| formula | symmetry | theory | median phonon energy weighted by contribution to the resistivity at 77 K [meV] |
|---|---|---|---|
| SrCaGa2Si2 | P63/mmc | r2SCAN | 7.1 |